r2SCAN with HSE06 band edges gives v_O in rhombohedral Sr6ScAl(BO3)6 [R-3, no. 148] (18f site, fractional coordinates 0.01, 0.26, 0.19) a zero phonon line (hole capture at charge 0) of 3.46 eV, a relaxation energy (hole capture at charge 0) of 1.22 eV, a mean phonon energy (hole capture at charge 0) of 99 meV, a classical barrier to nonradiative capture (hole capture at charge 0) of 1.03 eV, an emission peak if radiative (hole capture at charge 0) of 2.24 eV and an emission width at 300 K (hole capture at charge 0) of 0.84 eV.